Relaxed structures from a DFT study of interstitial H near the interface of Al2O3 on cation-terminated In0.5Ga0.5As(001)

They can include metastable forms and reference structures, such as a clean host or a free molecule. Learned potentials proposed many of the starting structures, and made any amorphous part.

A periodic cell (Al58As48Ga28H3In28O98, net moment 1 μB), relaxed in r2SCAN:
263
Lattice="11.849 0 0 0 11.7451 0 0.4268 0.5867 31.418" pbc="T T T"
In 6.556 5.631 0.026
In 0.483 0.114 0.065
Ga 9.122 3.139 0.104
O 7.911 10.608 0.133
Ga 2.69 3.315 0.245
In 11.457 6.609 0.276
In 6.159 0.067 0.457
Ga 2.934 9.174 0.864
Ga 9.003 9.283 0.854
As 4.41 4.748 1.511
As 7.674 1.819 1.656
As 10.283 4.716 1.661
As 7.56 7.476 1.743
As 1.706 1.672 1.824
As 1.573 7.471 1.83
As 10.576 10.787 1.887
As 4.45 10.636 2.005
In 0.076 3.222 3.121
In 5.949 3.276 3.076
Ga 9.047 0.374 3.223
Ga 3.133 6.086 3.187
Ga 8.909 6.082 3.242
In 6.025 8.968 3.284
In 0.109 9.12 3.316
Ga 3.031 0.353 3.393
As 1.719 4.639 4.625
As 7.663 10.548 4.615
As 4.487 1.805 4.71
As 10.335 1.845 4.711
As 7.546 4.637 4.687
As 4.36 7.595 4.727
As 10.321 7.58 4.667
As 1.711 10.552 4.79
In 6.062 0.25 6.122
In 0.122 6.131 6.1
Ga 8.982 9.082 6.124
In 11.913 0.315 6.161
Ga 3.065 3.222 6.151
Ga 8.946 3.236 6.177
In 6.001 6.14 6.17
Ga 3.05 9.082 6.223
As 7.612 1.735 7.629
As 1.696 1.763 7.618
As 4.407 4.674 7.636
As 10.351 4.698 7.598
As 1.669 7.598 7.632
As 7.607 7.64 7.605
As 4.443 10.563 7.62
As 10.326 10.551 7.605
Ga 3.058 0.281 9.069
Ga 8.977 0.27 9.086
In 6.014 3.208 9.101
In 11.93 3.221 9.085
Ga 3.04 6.133 9.084
Ga 8.992 6.171 9.051
In 6.005 9.084 9.102
In 11.907 9.075 9.082
As 10.341 1.743 10.549
As 7.636 4.711 10.522
As 4.41 7.58 10.543
As 1.666 10.558 10.513
As 4.414 1.735 10.557
As 1.669 4.696 10.56
As 10.336 7.594 10.572
As 7.606 10.554 10.554
Ga 2.998 9.045 11.943
In 6.05 0.309 12.035
In 11.936 0.269 12.019
Ga 3.035 3.213 11.991
Ga 8.995 3.254 11.993
In 6.043 6.149 12.027
Ga 8.944 9.059 12.005
In 11.941 6.144 12.076
As 4.389 10.496 13.345
As 4.435 4.652 13.447
As 10.286 10.542 13.436
As 1.664 1.778 13.468
As 7.633 1.842 13.476
As 10.367 4.645 13.546
As 7.614 7.609 13.539
As 1.667 7.658 13.53
Ga 3.064 11.972 14.765
Ga 8.991 0.328 14.879
Ga 3.075 6.116 14.884
In 5.967 9.147 14.906
In 5.964 3.202 15.004
Ga 9.003 6.119 15.005
In 11.77 9.044 14.97
In 11.946 3.178 15.082
As 1.593 10.637 16.229
As 4.5 1.458 16.328
As 7.409 10.839 16.28
As 1.82 4.669 16.416
As 4.47 7.558 16.388
As 10.405 1.551 16.512
As 7.677 4.551 16.492
As 10.297 7.576 16.581
Ga 2.802 8.962 17.489
Ga 8.71 9.214 17.457
Ga 3.069 2.895 17.591
In 6.472 6.473 17.734
Ga 8.904 2.816 17.982
In 0.492 0.437 18.06
In 12.001 5.936 18.079
In 6.067 0.408 18.289
O 1.644 7.642 18.285
O 7.364 8.211 18.363
O 1.633 2.142 18.596
O 7.86 1.51 18.917
O 4.323 3.373 18.934
H 2.865 6.439 18.879
H 9.656 3.719 19.001
O 2.731 9.927 19.105
O 8.722 10.205 19.137
O 4.301 0.705 19.609
O 3.493 6.138 19.58
Al 1.192 8.599 19.7
Al 7.199 9.332 19.737
O 5.685 10.249 19.657
O 0.884 4.701 19.8
Al 4.7 4.827 19.78
O 6.117 5.879 19.772
O 11.418 9.305 19.785
O 11.689 11.751 19.981
Al 1.206 3.001 20.079
Al 10.193 10.673 20.106
Al 3.972 10.761 20.098
Al 4.395 2.253 20.578
O 12.026 7.153 20.643
Al 8.056 1.501 20.729
O 11.516 2.538 20.808
O 6.31 2.253 20.883
O 2.395 8.362 21.005
O 9.619 0.545 21.11
O 2.652 2.943 21.11
Al 3.206 6.888 21.17
O 7.256 8.252 21.182
Al 0.566 5.593 21.255
O 4.789 4.084 21.374
Al 6.304 6.736 21.357
Al 11.011 8.443 21.407
O 8.619 3.132 21.491
O 9.616 9.663 21.479
Al 11.465 0.871 21.618
O 3.227 10.678 21.808
Al 10.356 3.335 21.925
Al 6.81 3.703 21.913
O 7.383 11.951 21.898
O 2.237 5.679 22.024
O 4.686 6.945 22.034
O 4.358 1.262 22.185
O 11.015 4.98 22.176
O 7.02 5.454 22.348
O 1.285 0.958 22.391
Al 3.141 4.083 22.463
O 9.917 7.452 22.469
Al 8.508 8.617 22.511
O 0.388 9.171 22.514
Al 2.208 9.321 22.491
Al 6.035 1.109 22.608
Al 9.029 11.505 22.789
Al 2.923 12.169 22.804
O 10.902 11.511 23.065
O 11.058 2.389 23.254
O 6.575 2.718 23.357
Al 10.331 6.068 23.463
O 1.652 3.78 23.613
O 2.93 8.114 23.638
O 4.22 4.759 23.732
O 8.564 10.005 23.7
Al 1.074 2.095 23.79
O 7.638 7.712 23.829
Al 11.863 10.301 23.849
O 8.874 1.193 23.932
Al 3.849 6.564 23.892
Al 7.336 6.008 24.045
O 1.847 10.359 24.106
O 9.018 5.201 24.23
O 6.212 0.477 24.37
O 2.843 1.326 24.354
O 11.8 6.39 24.423
Al 7.377 1.791 24.604
Al 1.219 5.129 24.741
O 5.336 6.828 24.774
Al 10.355 1.682 24.879
Al 2.444 8.994 25.111
Al 8.205 8.958 25.113
O 12.133 1.449 25.224
O 6.869 4.796 25.242
O 11.059 9.575 25.235
Al 5.117 4.626 25.26
O 2.665 5.964 25.269
O 6.389 9.555 25.406
O 9.507 7.582 25.559
Al 8.6 4.149 25.705
Al 11.439 7.791 25.708
O 10.287 3.363 25.779
Al 6.115 11.239 25.847
Al 3.735 1.464 25.883
Al 5.438 8.175 25.929
O 4.697 3.011 25.977
O 7.877 2.533 26.069
O 1.281 8.321 26.219
O 3.764 8.764 26.232
O 9.784 0.504 26.259
O 1.078 4.311 26.314
O 4.607 11.801 26.535
O 8.625 9.709 26.709
Al 10.317 10.517 26.705
Al 0.779 1.052 26.837
O 4.581 5.347 26.907
Al 2.665 5.105 27.034
O 11.181 6.571 27.045
O 2.434 1.493 27.121
Al 11.459 3.668 27.093
Al 9.416 6.658 27.059
O 6.621 7.473 27.097
O 12.133 11.179 27.064
O 6.982 12.061 27.199
O 8.773 5.043 27.255
Al 8.5 1.278 27.361
Al 2.635 8.097 27.607
Al 4.904 3.653 27.751
O 11.588 2.07 27.866
O 1.957 6.452 27.99
Al 7.665 8.838 28.046
Al 5.645 6.326 28.134
O 3.148 3.806 28.212
O 10.853 9.453 28.211
Al 12.143 6.208 28.449
O 4.206 7.553 28.405
O 6.082 9.708 28.441
Al 5.452 12.095 28.358
O 4.952 2.082 28.481
O 8.854 2.661 28.537
O 6.317 4.606 28.476
O 8.902 7.464 28.474
Al 0.393 10.418 28.623
Al 8.064 4.216 28.722
O 11.783 4.497 28.688
O 1.988 9.521 28.693
Al 3.117 1.946 28.762
O 9.271 12.042 28.807
O 3.743 11.893 29.142
Al 10.585 1.418 29.224
Al 5.223 8.56 29.437
Al 10.026 8.476 29.467
O 8.466 9.501 29.53
O 11.467 7.187 29.679
O 11.775 11.775 29.719
O 6.219 7.11 29.75
Al 3.051 10.469 29.768
Al 8.113 11.162 29.793
O 6.554 12.022 29.83
O 1.75 2.129 29.913
Al 0.669 3.536 30.024
O 8.362 4.75 30.433
O 10.921 2.679 30.569
O 4.203 9.373 30.588
H 4.152 3.25 30.691
O 1.52 4.655 31.064
O 10.488 8.816 31.184
O 2.16 10.779 31.248

A periodic cell (Al58As48Ga28H3In28O98, charge -1), relaxed in r2SCAN:
263
Lattice="11.849 0 0 0 11.7451 0 0.4268 0.5867 31.418" pbc="T T T"
In 6.53 5.651 0.023
In 0.468 0.136 0.066
Ga 9.101 3.157 0.1
O 7.877 10.617 0.136
Ga 2.672 3.331 0.246
In 11.438 6.625 0.273
In 6.137 0.089 0.463
Ga 2.912 9.194 0.86
Ga 8.98 9.298 0.851
As 4.394 4.762 1.514
As 7.659 1.836 1.658
As 10.267 4.731 1.66
As 7.543 7.489 1.744
As 1.693 1.687 1.827
As 1.557 7.488 1.828
As 10.557 10.801 1.882
As 4.431 10.649 2.008
In 0.062 3.238 3.124
In 5.936 3.293 3.082
Ga 9.034 0.388 3.225
Ga 3.118 6.102 3.189
Ga 8.895 6.097 3.243
In 6.011 8.983 3.286
In 0.092 9.137 3.317
Ga 3.017 0.367 3.4
As 1.709 4.652 4.627
As 7.652 10.56 4.617
As 4.477 1.816 4.713
As 10.325 1.857 4.712
As 7.536 4.652 4.69
As 4.35 7.606 4.728
As 10.309 7.593 4.669
As 1.698 10.564 4.792
In 6.052 0.262 6.132
In 0.112 6.144 6.108
Ga 8.971 9.095 6.131
In 11.903 0.327 6.171
Ga 3.057 3.234 6.159
Ga 8.94 3.248 6.183
In 5.991 6.153 6.179
Ga 3.04 9.092 6.228
As 7.608 1.746 7.63
As 1.69 1.772 7.622
As 4.402 4.682 7.641
As 10.345 4.707 7.601
As 1.665 7.606 7.636
As 7.599 7.65 7.611
As 4.437 10.568 7.623
As 10.318 10.561 7.61
Ga 3.054 0.285 9.079
Ga 8.973 0.284 9.098
In 6.015 3.217 9.111
In 11.928 3.233 9.099
Ga 3.037 6.14 9.098
Ga 8.987 6.179 9.063
In 5.999 9.092 9.118
In 11.901 9.081 9.09
As 7.637 4.717 10.53
As 1.662 10.561 10.516
As 4.416 1.738 10.555
As 10.337 1.757 10.557
As 1.669 4.703 10.57
As 4.409 7.582 10.554
As 10.338 7.597 10.575
As 7.604 10.566 10.558
In 11.936 0.279 12.027
Ga 3.046 3.215 12.002
Ga 9 3.27 12.022
In 6.041 6.146 12.049
Ga 2.986 9.04 11.96
Ga 8.949 9.07 12.011
In 6.048 0.316 12.052
In 11.935 6.144 12.099
As 4.379 10.501 13.341
As 10.297 10.549 13.436
As 1.672 1.778 13.466
As 7.633 1.848 13.486
As 4.435 4.647 13.463
As 7.632 7.609 13.529
As 1.664 7.653 13.545
As 10.37 4.651 13.577
Ga 3.066 11.979 14.783
Ga 8.989 0.318 14.888
Ga 3.035 6.068 14.921
In 5.964 9.13 14.879
In 5.968 3.205 15.034
In 11.75 9.028 14.993
In 12 3.204 15.105
Ga 9.042 6.173 15.051
As 1.6 10.619 16.229
As 4.49 1.463 16.343
As 7.392 10.82 16.258
As 4.479 7.542 16.352
As 10.416 1.552 16.508
As 7.694 4.562 16.501
As 1.765 4.73 16.525
As 10.36 7.572 16.65
Ga 8.71 9.178 17.403
Ga 2.96 9.067 17.496
Ga 3.052 2.928 17.598
In 6.437 6.457 17.75
Ga 8.812 2.725 17.97
In 0.5 0.411 18.056
In 11.258 5.095 18.096
O 1.677 7.705 18.207
In 6.052 0.36 18.277
H 2.253 6.925 18.425
O 7.364 8.194 18.352
O 1.631 2.106 18.612
O 7.811 1.411 18.928
O 4.319 3.358 18.939
O 3.084 10 19.013
H 9.502 3.572 19.084
O 8.754 10.173 19.088
O 3.441 6.106 19.505
O 4.362 0.73 19.63
Al 0.951 8.286 19.711
Al 7.262 9.31 19.732
O 5.833 10.328 19.725
O 0.816 4.608 19.837
Al 4.613 4.864 19.757
O 6.113 5.842 19.77
O 11.338 9.215 19.789
O 11.687 11.669 19.975
Al 1.209 2.937 20.112
Al 10.169 10.633 20.092
Al 4.111 10.795 20.143
Al 4.411 2.271 20.571
Al 8.034 1.477 20.735
O 11.895 7.06 20.688
O 11.499 2.468 20.821
O 6.31 2.24 20.906
O 2.286 8.331 20.896
Al 3.194 6.865 21.018
O 9.603 0.509 21.095
O 2.654 2.917 21.128
O 7.239 8.223 21.181
Al 0.561 5.523 21.269
Al 6.257 6.721 21.332
O 4.79 4.074 21.361
Al 10.927 8.413 21.449
O 8.609 3.11 21.5
O 9.556 9.64 21.477
Al 11.457 0.804 21.59
O 3.242 10.643 21.8
Al 10.343 3.29 21.931
Al 6.771 3.711 21.901
O 7.379 11.958 21.939
O 2.231 5.694 22.01
O 4.634 6.98 22.001
O 4.347 1.235 22.192
O 10.993 4.939 22.194
O 6.991 5.462 22.349
O 1.268 0.928 22.387
Al 3.139 4.092 22.438
Al 2.169 9.292 22.403
O 9.852 7.431 22.508
Al 8.447 8.606 22.529
O 0.342 9.141 22.51
Al 6.022 1.126 22.612
Al 9.007 11.503 22.795
Al 2.91 12.135 22.808
O 10.881 11.492 23.05
O 11.046 2.394 23.285
O 6.565 2.736 23.363
Al 10.313 6.034 23.459
O 1.636 3.777 23.596
O 2.881 8.121 23.59
O 4.205 4.774 23.702
O 8.539 10.001 23.71
Al 1.056 2.087 23.777
Al 3.816 6.579 23.791
Al 11.849 10.293 23.837
O 7.582 7.718 23.861
O 8.87 1.19 23.95
Al 7.327 6.002 24.034
O 1.822 10.367 24.065
O 8.992 5.197 24.241
O 6.198 0.497 24.386
O 2.821 1.321 24.352
O 11.773 6.383 24.422
Al 7.369 1.805 24.599
Al 1.205 5.125 24.722
O 5.263 6.824 24.764
Al 10.343 1.702 24.893
Al 2.418 8.996 25.063
Al 8.175 8.966 25.125
O 12.12 1.459 25.23
O 2.647 5.962 25.248
O 11.038 9.587 25.233
Al 5.071 4.711 25.251
O 6.835 4.828 25.258
O 6.358 9.574 25.415
O 9.479 7.598 25.566
Al 8.565 4.163 25.718
Al 11.414 7.796 25.693
O 10.258 3.376 25.799
Al 3.716 1.5 25.873
Al 5.402 8.182 25.901
Al 6.094 11.261 25.856
O 4.649 3.069 25.969
O 7.849 2.546 26.073
O 1.26 8.334 26.191
O 3.733 8.787 26.201
O 9.769 0.522 26.279
O 1.054 4.326 26.307
O 4.592 11.843 26.545
O 8.604 9.728 26.713
Al 10.3 10.53 26.698
Al 0.765 1.067 26.839
O 4.548 5.39 26.921
Al 2.638 5.13 27.016
O 11.157 6.59 27.045
O 2.417 1.518 27.12
Al 11.443 3.683 27.095
Al 9.392 6.676 27.062
O 6.587 7.5 27.089
O 12.116 11.195 27.064
O 6.965 12.075 27.216
O 8.745 5.064 27.263
Al 8.479 1.298 27.369
Al 2.611 8.127 27.579
Al 4.874 3.689 27.737
O 11.575 2.087 27.873
O 1.935 6.481 27.975
Al 7.641 8.86 28.046
Al 5.614 6.357 28.132
O 3.117 3.836 28.211
O 10.833 9.471 28.212
Al 12.125 6.23 28.443
O 4.178 7.597 28.396
Al 5.43 12.134 28.357
O 4.93 2.12 28.477
O 8.82 2.685 28.543
O 6.287 4.636 28.478
O 8.875 7.482 28.477
O 6.071 9.735 28.457
Al 12.222 10.436 28.621
Al 8.031 4.239 28.724
O 11.768 4.518 28.687
O 1.97 9.547 28.683
Al 3.097 1.979 28.757
O 9.248 12.069 28.827
O 3.724 11.924 29.147
Al 10.573 1.431 29.228
Al 5.198 8.588 29.434
Al 10.004 8.496 29.465
O 8.449 9.522 29.53
O 11.447 7.205 29.677
O 11.76 11.791 29.722
O 6.184 7.133 29.752
Al 3.031 10.496 29.761
Al 8.081 11.181 29.793
O 6.527 12.054 29.837
O 1.733 2.152 29.916
Al 0.652 3.558 30.021
O 8.337 4.771 30.437
O 10.904 2.698 30.569
O 4.181 9.4 30.587
H 4.135 3.27 30.689
O 1.502 4.673 31.068
O 10.468 8.832 31.184
O 2.139 10.798 31.245

A periodic cell (Al58As48Ga28H3In28O98, charge -1), relaxed in r2SCAN:
263
Lattice="11.849 0 0 0 11.7451 0 0.4268 0.5867 31.418" pbc="T T T"
In 6.541 5.654 0.019
In 0.489 0.129 0.071
Ga 9.113 3.156 0.098
O 7.899 10.617 0.142
Ga 2.692 3.33 0.248
In 11.452 6.622 0.275
In 6.153 0.084 0.468
Ga 2.928 9.183 0.857
Ga 8.997 9.295 0.858
As 4.412 4.759 1.512
As 7.676 1.832 1.657
As 10.282 4.726 1.657
As 7.557 7.484 1.743
As 1.713 1.683 1.827
As 1.573 7.48 1.827
As 10.577 10.796 1.884
As 4.445 10.639 2.005
In 0.078 3.232 3.123
In 5.954 3.288 3.081
Ga 9.051 0.384 3.225
Ga 3.135 6.095 3.189
Ga 8.911 6.091 3.242
In 6.027 8.977 3.288
In 0.111 9.13 3.319
Ga 3.035 0.359 3.399
As 1.727 4.644 4.625
As 7.67 10.554 4.614
As 4.496 1.808 4.71
As 10.344 1.85 4.711
As 7.555 4.645 4.69
As 4.368 7.597 4.728
As 10.327 7.585 4.666
As 1.717 10.556 4.792
In 6.072 0.255 6.131
In 0.131 6.137 6.107
Ga 8.99 9.088 6.129
In 11.921 0.319 6.172
Ga 3.076 3.225 6.157
Ga 8.958 3.241 6.182
In 6.01 6.145 6.18
Ga 3.059 9.083 6.229
As 7.628 1.738 7.628
As 1.71 1.764 7.62
As 4.421 4.671 7.639
As 10.366 4.699 7.599
As 1.685 7.596 7.635
As 7.619 7.643 7.608
As 4.457 10.558 7.62
As 10.338 10.551 7.608
Ga 3.074 0.274 9.076
Ga 8.992 0.275 9.097
In 6.033 3.207 9.112
In 11.948 3.226 9.097
Ga 3.056 6.129 9.097
Ga 9.008 6.171 9.06
In 6.019 9.084 9.118
In 11.921 9.072 9.089
As 7.657 4.708 10.525
As 1.683 10.55 10.512
As 4.437 1.723 10.552
As 10.358 1.748 10.552
As 1.692 4.69 10.571
As 4.43 7.572 10.55
As 10.359 7.586 10.573
As 7.625 10.557 10.557
In 11.957 0.269 12.022
Ga 3.066 3.195 12.002
Ga 9.02 3.262 12.016
In 6.062 6.136 12.046
Ga 3.007 9.028 11.959
Ga 8.969 9.06 12.009
In 6.067 0.303 12.055
In 11.962 6.136 12.099
As 4.399 10.487 13.344
As 10.319 10.539 13.429
As 1.697 1.754 13.468
As 7.654 1.841 13.481
As 4.458 4.63 13.454
As 1.688 7.644 13.546
As 7.65 7.601 13.526
As 10.395 4.64 13.569
Ga 3.081 11.949 14.8
Ga 9.011 0.309 14.879
Ga 3.07 6.056 14.914
In 5.976 9.113 14.886
In 5.993 3.199 15.032
Ga 9.072 6.17 15.037
In 11.788 9.042 14.994
In 12.016 3.181 15.096
As 7.41 10.815 16.246
As 4.515 1.456 16.342
As 1.651 10.576 16.258
As 4.492 7.521 16.35
As 10.438 1.532 16.505
As 7.734 4.55 16.494
As 1.78 4.718 16.502
As 10.384 7.579 16.63
Ga 8.737 9.181 17.389
Ga 3.052 2.913 17.57
Ga 2.904 8.936 17.571
In 6.483 6.465 17.706
In 0.53 0.387 18.046
Ga 8.856 2.724 17.967
In 11.33 5.16 18.088
In 6.08 0.356 18.266
O 1.735 7.638 18.261
O 7.394 8.196 18.348
O 1.646 2.096 18.607
O 7.826 1.427 18.927
O 4.3 3.393 18.925
H 2.762 6.533 18.85
O 3.212 9.998 18.983
H 9.546 3.565 19.083
O 8.785 10.179 19.072
O 3.424 6.16 19.538
O 4.403 0.754 19.641
Al 4.637 4.867 19.749
O 6.078 5.893 19.746
Al 0.936 8.235 19.657
Al 7.301 9.318 19.726
O 5.9 10.367 19.749
O 0.878 4.613 19.847
O 11.338 9.201 19.793
O 11.709 11.664 19.974
Al 1.23 2.931 20.105
Al 10.193 10.628 20.084
Al 4.163 10.811 20.14
Al 4.427 2.292 20.574
Al 8.053 1.488 20.727
O 11.895 7.049 20.703
O 11.522 2.472 20.825
O 6.331 2.297 20.909
O 2.26 8.37 20.892
O 9.621 0.521 21.091
O 2.663 2.904 21.136
Al 3.165 6.935 21.112
O 7.259 8.228 21.176
O 4.756 4.117 21.348
Al 0.563 5.515 21.274
Al 6.274 6.736 21.321
Al 10.943 8.419 21.448
O 8.639 3.119 21.51
O 9.563 9.656 21.477
Al 11.477 0.8 21.581
O 3.269 10.665 21.801
Al 10.371 3.288 21.938
Al 6.856 3.719 21.921
O 7.394 11.99 21.939
O 2.237 5.7 22.015
O 4.651 6.98 21.989
O 4.372 1.27 22.2
O 11.001 4.939 22.202
O 7.005 5.476 22.343
O 1.282 0.928 22.39
Al 3.147 4.093 22.437
Al 2.163 9.331 22.397
O 9.863 7.442 22.508
Al 8.463 8.619 22.528
O 0.34 9.151 22.521
Al 6.043 1.15 22.623
Al 9.025 11.514 22.788
Al 2.935 12.16 22.794
O 10.896 11.504 23.051
O 11.068 2.403 23.296
O 6.594 2.754 23.378
Al 10.314 6.044 23.46
O 1.65 3.782 23.596
O 2.89 8.116 23.561
O 4.215 4.771 23.713
O 8.553 10.017 23.709
Al 1.069 2.089 23.779
Al 3.828 6.575 23.829
Al 11.854 10.3 23.844
O 7.602 7.735 23.86
O 8.89 1.199 23.952
Al 7.309 6.027 24.045
O 1.831 10.363 24.064
O 8.989 5.213 24.242
O 6.213 0.51 24.39
O 2.837 1.32 24.352
O 11.779 6.386 24.421
Al 7.393 1.807 24.61
Al 1.212 5.131 24.721
O 5.304 6.844 24.742
Al 10.36 1.708 24.898
Al 2.428 8.986 25.044
Al 8.195 8.979 25.123
O 12.138 1.462 25.235
Al 5.093 4.655 25.247
O 2.654 5.978 25.242
O 11.046 9.594 25.24
O 6.845 4.826 25.257
O 6.379 9.584 25.414
O 9.494 7.606 25.568
Al 8.58 4.172 25.715
Al 11.423 7.8 25.693
O 10.275 3.387 25.799
Al 3.728 1.48 25.877
Al 5.425 8.191 25.895
Al 6.114 11.267 25.858
O 4.673 3.038 25.973
O 7.868 2.554 26.079
O 1.272 8.333 26.181
O 3.747 8.777 26.178
O 9.784 0.529 26.284
O 1.074 4.328 26.305
O 4.607 11.829 26.55
O 8.618 9.736 26.716
Al 10.313 10.536 26.705
Al 0.78 1.068 26.844
O 4.563 5.375 26.898
Al 2.654 5.129 27.017
O 11.171 6.592 27.045
O 2.433 1.512 27.125
Al 11.461 3.687 27.096
Al 9.405 6.68 27.063
O 6.607 7.499 27.079
O 12.128 11.196 27.068
O 6.981 12.083 27.217
O 8.755 5.07 27.262
Al 8.495 1.306 27.376
Al 2.626 8.126 27.565
Al 4.889 3.68 27.741
O 11.59 2.09 27.874
O 1.95 6.482 27.969
Al 7.656 8.864 28.045
Al 5.631 6.353 28.115
O 3.135 3.833 28.208
O 10.847 9.473 28.215
Al 12.141 6.233 28.443
O 4.197 7.591 28.374
O 6.08 9.733 28.448
Al 5.447 12.126 28.363
O 4.946 2.113 28.484
O 8.831 2.69 28.546
O 6.298 4.635 28.47
O 8.888 7.486 28.477
Al 0.39 10.433 28.622
Al 8.043 4.243 28.723
O 11.788 4.52 28.687
O 1.988 9.544 28.673
Al 3.113 1.972 28.763
O 9.267 12.074 28.831
Al 10.598 1.428 29.234
O 3.741 11.918 29.151
Al 5.21 8.581 29.423
Al 10.017 8.497 29.467
O 8.461 9.525 29.53
O 6.197 7.128 29.74
O 11.464 7.207 29.677
O 11.781 11.789 29.723
Al 3.047 10.487 29.758
Al 8.104 11.184 29.801
O 6.545 12.047 29.84
O 1.747 2.149 29.915
Al 0.669 3.557 30.024
O 8.348 4.774 30.434
O 10.921 2.699 30.568
O 4.193 9.387 30.579
H 4.148 3.265 30.687
O 1.522 4.672 31.068
O 10.481 8.83 31.185
O 2.152 10.786 31.241
